DFT-r2SCAN gives a Ga atom (bonded to 4 O; 3.51 Å from the defect) at interstitial H (charge -1; as H on metal; nearest metals Ga at 1.6 Å, Zn at 2.4 Å, Zn at 2.4 Å, Zn at 2.8 Å and In at 3.0 Å) in amorphous InGaZnO4 of low density (5.24 g/cm³) (remark: not checked against measurements; a learned potential made the glass; usually not the lowest form at this charge; without the cell's charged background, about 0.2 eV higher per unit of positive charge; with the core hole its sign may differ) an initial-state Ga 1s core-level shift (CLS) from the mean Ga binding energy in the defect-free film of -0.08 eV and a defect-induced initial-state shift in the Ga 1s binding energy of the same atom of 0.00 eV.